First-principles data

We ran DFT-r2SCAN on Pd2AgSb (Fm-3m) and found that its formation energy is -0.3 eV per atom.